Formula, System, Method, Remark, Number of free carriers each dopant contributes to the host bands
"Zn₂SnO₄ (P₄₁₂₂), with 12.5% of Zn replaced by Hf (3.1 × 10^21 cm^-3)", "periodic supercell, dopant charge state q = 0, site next to 6 O, undoped r2SCAN cell parameters, site point group 1, SOC not included", LAK on r2SCAN geometries, "not checked against measurements; another form is close in energy, and other methods may prefer it; one dopant per cell can't show mixed charge states", 0.00
R3m-phase InGaZnO₄ doped on the Ga site at Lu/(Lu + Ga) = 11.1 at.% (1.4×10²¹ Lu atoms/cm³), "crystal with separate Ga and Zn layers, neutral dopants in a periodic supercell, undoped r2SCAN lattice parameters, without SOC", TASK on r2SCAN geometries, not checked against measurements, 0.00
R3m-phase InGaZnO₄ doped on the Zn site at Pb/(Pb + Zn) = 25 at.% (3.1×10²¹ Pb atoms/cm³), "crystalline, Ga and Zn in distinct layers, ordered neutral dopants, lattice constants fixed at pristine r2SCAN values, dopant site symmetry m, SOC neglected", HSE06 on r2SCAN geometries, not checked against measurements; the host is distorted throughout the cell; one dopant per cell can't show mixed charge states, 0.00
cubic BN (F-43m) with C on 6.25% of the B sites (5.3×10²¹ cm⁻³), "periodic array of neutral dopants, at the undoped r2SCAN lattice, site symmetry 3m, no spin-orbit coupling", TASK on r2SCAN geometries, not checked against measurements; one dopant per cell can't show mixed charge states, 0.00